Simulation summary

Sr<sub>2</sub>SnNbO<sub>6</sub> (P4/mmm, tetragonal), at 9 GPa by DFT-r2SCAN => unit cell dimension a 3.981 Å, density 6.301 g/cm³, average nearest-neighbor distance ⟨d<sub>NN</sub>⟩ 2.158 Å, mean distance d<sub>avg</sub> of the 6 nearest atoms from the Sn site 1.994 Å
AuZn<sub>2</sub>Ga<sub>2</sub> (Ccc2, orthorhombic), -1.5% biaxial strain in the (010) plane by DFT-PBE => theoretical band gap E<sub>g</sub> 0.00 eV
Sr2HgCrS4 (P4/mmm), +1.5% shear strain between [001] and [100] by DFT-PBE => maximum site-projected spin moment 3.663 μ_B
PbCuHfO<sub>4</sub> (I4mm, tetragonal) by DFT-PBEsol => average DOS within approximately ±0.2 eV of the Fermi level 0.117 states/eV per atom